Calculated properties

AlZnV<sub>4</sub>N<sub>2</sub> (P-6m2, No. 187) was studied in r2SCAN, where its states at the Fermi level equals 0.40 per eV per atom.
Na2Ni2NpSe4 (P-1) was studied in r²SCAN shifted to the HSE06 gap, where its calculated onset above band gap equals 0.24 eV, its onset of direct absorption at 10 per μm equals 1.77 eV, its direct absorption at 589 nm equals 33 per μm and its efficiency of an ideal solar cell 0.5 μm thick by direct absorption equals 25.3 %.